Simulation summary

Calculations on TaTiNi₂Ge₄ (P4mm, #99) (at p = 10 GPa) with PET-OMat-S (machine-learned potential) (remark: without LO-TO splitting) yield a highest zone-center phonon of 302 cm⁻¹.
Calculations on B2 NiAl (under uniaxial strain of -2% in the [110] direction) with DFT (LDA) (remark: without LO-TO splitting) yield a highest zone-center phonon of 326 cm⁻¹.
Calculations on Hg₂Zn₄S₃Se₃ (P3m1, #156) with DFT-PBEsol (remark: without LO-TO splitting) yield a highest zone-center phonon of 327 cm⁻¹.
Calculations on ordered W₀.₅Mo₀.₅O₃ (R3m, #160) (under uniaxial strain of +2% in the [0001] direction, other dimensions fixed) with DFT-r2SCAN (remark: without LO-TO splitting) yield a highest zone-center phonon of 1044 cm⁻¹.
Calculations on PbCdSe₂ (P4̄m2, #115) with rVV10+SOC (remark: without LO-TO splitting) yield a highest zone-center phonon of 167 cm⁻¹.
Calculations on LaPdHgGa₂ (I4̄m2, #119) with SevenNet-l3i5 (machine-learned potential) (remark: without LO-TO splitting) yield a highest zone-center phonon of 213 cm⁻¹.
With SevenNet-0 (machine-learned potential), we obtain for CrMo₂Os₆Si₃ (Immm, #71) (cell parameters taken from CrMo₂Fe₆Si₃) (remark: doubtful: it relaxed to a cell whose proportions differ from the given one's by over 8%; without LO-TO splitting) a highest zone-center phonon of 417 cm⁻¹.
With DFT-r2SCAN, we obtain for Co2Cu2Al (I4/mmm) (remark: doubtful: it relaxed to a cell whose proportions differ from the given one's by over 8%; without LO-TO splitting) a highest zone-center phonon of 360 cm⁻¹.